Calculated properties

* W in No. 223, interstitial Rh diffusion: optB86b-vdW on r2SCAN geometries (remark: not checked against measurements) solution energy at the highest saddle point, relative to bulk Rh 6.85 eV